GaAlAs2 (P-4m2) with a substitutional S concentration of 3.4×10²⁰/cm³ (1.56% of As lattice sites), chemically ordered alloy, periodic neutral impurities, r2SCAN lattice of the undoped host, spin-orbit coupling neglected by r2SCAN meta-GGA (remark: not checked against measurements) -> shift of the valence band maximum on doping, referenced to the host atomic cores -0.031 eV, spectral weight retained by the valence band edge 98 %, VBM weight on S 0.4 %, EC(doped) − EC(undoped) with the host cores aligned -0.052 eV, unfolded spectral weight of the conduction band minimum 96 %, sulfur character of the conduction band edge 1.7 %
Ga_Cd-doped wurtzite CdS (P63mc, 2.78% of Cd sites, 5.5×10²⁰ cm⁻³), periodic dopant array, charge state q = 0, cell fixed to the undoped r2SCAN+rVV10 lattice, no SOC by HSE06 on r2SCAN geometries (remark: not checked against measurements) -> shift of the valence band maximum on doping, referenced to the host atomic cores -0.038 eV, spectral weight retained by the valence band edge 94 %, VBM weight on Ga 0.1 %, EC(doped) − EC(undoped) with the host cores aligned -0.159 eV, unfolded spectral weight of the conduction band minimum 96 %, gallium character of the conduction band edge 3.6 %
tellurium-doped GaAlAs2 (P-4m2) with [Te_As] = 1.4×10²¹ cm⁻³ (6.25% of that sublattice), chemically ordered alloy, periodic neutral impurities, r2SCAN lattice of the undoped host, spin-orbit coupling neglected by LAK on r2SCAN geometries (remark: not checked against measurements) -> shift of the valence band maximum on doping, referenced to the host atomic cores -0.092 eV, spectral weight retained by the valence band edge 99 %, VBM weight on Te 5.8 %, EC(doped) − EC(undoped) with the host cores aligned -0.073 eV, unfolded spectral weight of the conduction band minimum 99 %, tellurium character of the conduction band edge 3.3 %
GaSb (F-43m) with In on 3.12% of the Ga sites (5.5×10²⁰ cm⁻³), periodic array of neutral dopants, at the undoped r2SCAN+rVV10 lattice, no spin-orbit coupling by LAK on r2SCAN geometries (remark: not checked against measurements) -> shift of the valence band maximum on doping, referenced to the host atomic cores 0.012 eV, spectral weight retained by the valence band edge 99 %, VBM weight on In 1.0 %, EC(doped) − EC(undoped) with the host cores aligned 0.026 eV, unfolded spectral weight of the conduction band minimum 98 %, indium character of the conduction band edge 0.5 %
ZnTe (F-43m) at 6.25% Sb occupancy of the Te site (1.1×10²¹ Sb atoms per cm³), periodic dopant array, charge state q = 0, cell fixed to the undoped r2SCAN+rVV10 lattice, no SOC by HSE06 on r2SCAN geometries (remark: not checked against measurements) -> shift of the valence band maximum on doping, referenced to the host atomic cores 0.253 eV, spectral weight retained by the valence band edge 87 %, VBM weight on Sb 16 %, EC(doped) − EC(undoped) with the host cores aligned 0.111 eV, unfolded spectral weight of the conduction band minimum 99 %, antimony character of the conduction band edge 3.0 %
AlSb (F-43m) at 6.25% Mg occupancy of the Al site (1.1×10²¹ Mg atoms per cm³), periodic dopant array, charge state q = 0, cell fixed to the undoped r2SCAN+rVV10 lattice, no SOC by HSE06 on r2SCAN geometries (remark: not checked against measurements) -> shift of the valence band maximum on doping, referenced to the host atomic cores 0.106 eV, spectral weight retained by the valence band edge 96 %, VBM weight on Mg 0.7 %, EC(doped) − EC(undoped) with the host cores aligned 0.070 eV, unfolded spectral weight of the conduction band minimum 98 %, magnesium character of the conduction band edge 0.8 %
MgZnO2 (Pmc21) with In on 12.5% of the Zn sites (2.6×10²¹ cm⁻³), ordered alloy, periodic array of neutral dopants, at the undoped r2SCAN lattice, no spin-orbit coupling by LAK on r2SCAN geometries (remark: not checked against measurements) -> shift of the valence band maximum on doping, referenced to the host atomic cores -0.106 eV, spectral weight retained by the valence band edge 94 %, VBM weight on In 0.3 %, EC(doped) − EC(undoped) with the host cores aligned -0.382 eV, unfolded spectral weight of the conduction band minimum 96 %, indium character of the conduction band edge 18 %
GaAs (F-43m) with Y on 3.12% of the Ga sites (6.9×10²⁰ cm⁻³), periodic array of neutral dopants, at the undoped r2SCAN lattice, no spin-orbit coupling by HSE06 on r2SCAN geometries (remark: not checked against measurements) -> shift of the valence band maximum on doping, referenced to the host atomic cores -0.061 eV, spectral weight retained by the valence band edge 97 %, VBM weight on Y 3.1 %, EC(doped) − EC(undoped) with the host cores aligned 0.023 eV, unfolded spectral weight of the conduction band minimum 91 %, yttrium character of the conduction band edge 0.1 %